DFT results

ordered MoS₁.₅Se₀.₅, two-dimensional structure, uniaxial strain of +0.75% parallel to the shortest primitive vector
functional: PBE
electron effective mass: 0.48 m₀

alpha′-Ag3In in Pm-3m, +1% uniaxial strain along [001]
functional: PBE
remark: doubtful: the k-mesh, or the interpolation on it, may be too coarse; without LO-TO splitting
ω_max(Γ): 141 cm-1

Br₈NiZn₃, two-dimensional structure
functional: HSE06
largest atomic spin magnetic moment: 1.609 μ_B

Re3Pd5 in Pmm2
functional: PBEsol
calculated density: 15.75 g cm⁻³
mean NN distance: 2.692 angstrom
lattice parameter along the a axis: 2.719 angstrom
b lattice parameter: 4.436 angstrom
c-axis length: 9.537 angstrom
⟨dNN⟩ (Pd site, 12-fold coordination): 2.733 angstrom